## tetragonal Hf5Cd4Al (P4/mmm, #123)
r2SCAN+SOC results
electronic density of states near the Fermi level (within about 0.2 eV): 0.835 states/eV per atom

## orthorhombic ScRu2BP (Cmcm, #63), in the unit cell of YRu2BP
hybrid DFT (HSE06) results
electronic density of states near the Fermi level (within about 0.2 eV): 0.372 states/eV per atom

## Al2GaP2As (I4mm), +0.5% biaxial strain in the (110) plane
hybrid DFT (HSE06) results
electronic density of states near the Fermi level (within about 0.2 eV): 0.315 states/eV per atom

## Ga2In3N5 (I4/mmm)
DFT (LDA) results
electronic density of states near the Fermi level (within about 0.2 eV): 0.109 states/eV per atom

## Co3Al2 (P4/mmm), +1.5% biaxial strain in the (001) plane
rSCAN results
electronic density of states near the Fermi level (within about 0.2 eV): 0.582 states/eV per atom
spin polarisation near the Fermi level: -25.93 %
largest atomic spin magnetic moment: 2.067 Bohr magnetons

## monoclinic iridium monosilicide (IrSi) (P21/c, #14)
DFT (r2SCAN) results
electronic density of states near the Fermi level (within about 0.2 eV): 0.091 states/eV per atom

## monoclinic Ag3Pd2Sn (C2, #5), at p = 2.5 GPa
TM results
electronic density of states near the Fermi level (within about 0.2 eV): 0.344 states/eV per atom

## tetragonal URh5Al2 (I4/mmm, #139)
r2SCAN-L results
electronic density of states near the Fermi level (within about 0.2 eV): 0.783 states/eV per atom